compound & space group & system & method & result \\
\hline
Pd5Ag3Au4 & P-4m2 & spin-orbit: if heavy & the Boltzmann equation for a metal (on r²SCAN's electron-phonon coupling, with PBEsol's spin-orbit correction) & phonon-limited resistivity at 300 K in r2SCAN, with any correction for spin-orbit coupling 4.16 μΩ cm; phonon-limited resistivity at 300 K along the best direction in r2SCAN, with any correction for spin-orbit coupling 3.52 μΩ cm; ratio of the highest to the lowest resistivity by direction in r2SCAN, with any correction for spin-orbit coupling 1.86; mean free path of electrons at 300 K in r2SCAN, with any correction for spin-orbit coupling 57.8 nm; Drude lifetime of the electrons at 300 K 72.8 fs; resistivity at 300 K of a square wire 8 nm wide in r2SCAN, with any correction for spin-orbit coupling 36.4 μΩ cm \\
Ta4C3 (tantalum carbide) & R3m & - & Ziman's formula (on r²SCAN's electron-phonon coupling, with PBEsol's spin-orbit correction) & rise of the phonon-limited resistivity with temperature at 300 K 0.421 % per K \\
Ba3Al2ThO8 (barium aluminum thorium oxide) & P21 & - & HSE06 & calculated band gap 6.06 eV \\
Re-Os-Ir compound Re8OsIr & Amm2 & - & r2SCAN & density 21.38 g/cm³; energy above competing phases 27 meV/atom; cohesive energy 7.65 eV/atom; states at Fermi level 0.73 per eV per atom \\